Calculated properties

At the r2SCAN level, the Ta_Ti defect (next to 1 Al, 12 Fe and 3 Ti) in Ti₃Fe₈Al in P3m1 (on 1 of 9 sublattice sites) (remark: doubtful) shows a substitution energy of 0.39 eV.
At the r2SCAN+SOC level, Ta substituting for Nb (site 3 of 7) in Ti3Nb13 in Amm2 (1 in 26) (remark: doubtful: it includes the strain energy of another functional's geometry) shows a substitution energy of 0.01 eV.
According to r2SCAN, the O_N defect in Zr₃GaN in Cmcm (on 1 of 6 sublattice sites) has a substitution energy of -1.65 eV.
According to r2SCAN, B substituting for Si (site 3 of 9) in Sn7Si9 in Cm (1 in 27) (remark: doubtful: it includes the strain energy of another functional's geometry) has a substitution energy of 0.68 eV.
According to r2SCAN+rVV10, the Pt_Ni defect (site 1 of 3) in Ni₅AuAgIn₅ in Cm (on 1 of 15 sublattice sites) has a substitution energy of -0.70 eV.
At the r2SCAN level, Zn substituting for Al in Rh3Ga2Al2 in R-3m (1 in 8) shows a substitution energy of 1.13 eV.
At the SOGGA level, the As_Te defect (next to 1 Hg and 3 Zn) in ordered Hg₀.₅Zn₀.₅S₀.₅Te₀.₅ in P2 (on 1 of 6 sublattice sites) (remark: doubtful: it includes the strain energy of another functional's geometry) shows a substitution energy of 0.94 eV.
According to HSE06, a substitutional vanadium dopant (16-fold site) in niobium (Nb) in P6₃/mmc (on 1 of 36 sublattice sites) has a substitution energy of 1.24 eV.